Simulation summary

Compound, Symmetry, Theory, Absorptive part ε2 of the interband dielectric function averaged from 800 to 2500 nm
Zr2GaAl2, Fdd2, DFT (r2SCAN), 28
MnP-type zirconium monotelluride, -, DFT (r2SCAN), 24
La3Rh2Pt7, R-3m, DFT (r2SCAN), 44
TiCrAl6, P4/mmm, DFT (r2SCAN), 38
TaRh2Zn, I4/mmm, DFT (r2SCAN), 17
Nb3AuGa2, Cmmm, DFT (r2SCAN), 33
BaMgGa3, I-4m2, DFT (r2SCAN), 27
Pd3Pt2Al, Cmmm, DFT (r2SCAN), 54
HfPtAu, P4/mmm, DFT (r2SCAN), 9.1
BaMgInAl2, Imm2, DFT (r2SCAN), 27
Sr2CaAu2, P4/mbm, DFT (r2SCAN), 38
Zr4As3P, R-3m, DFT (r2SCAN), 28
BaYPd2Al4, Amm2, DFT (r2SCAN), 32
WPt2Cu, P4/mmm, DFT (r2SCAN), 43
Y3Ni2AuIn3, P-62m, DFT (r2SCAN), 24
Hf2ZnAl3, R-3m, DFT (r2SCAN), 29
BaSc2As2O, P4/mmm, DFT (r2SCAN), 3.6
Y4ZnS2, Cmcm, DFT (r2SCAN), 24
Sr3Pd4As4, Pmmm, DFT (r2SCAN), 18
SmCoGa5, P4/mmm, DFT (r2SCAN), 28
EuCdSn, P6_3mc, DFT (r2SCAN), 13
VNiRuPt, Pmmm, DFT (r2SCAN), 44
Ti3RhP2, P-4m2, DFT (r2SCAN), 44
BaPtAs2, Cmcm, DFT (r2SCAN), 24
NbV2W, P4/mmm, DFT (r2SCAN), 41
YMgZn, Pnma, DFT (r2SCAN), 28
Sc2ZrZn, P4/mmm, DFT (r2SCAN), 40
TaMnCoIr, Pmmm, DFT (r2SCAN), 20
TaRu2Pt, P4/mmm, DFT (r2SCAN), 34
TaPtCu, P-6m2, DFT (r2SCAN), 21
Pd6CuTe, C2/m, DFT (r2SCAN), 55
TbRhGe2, Immm, DFT (r2SCAN), 27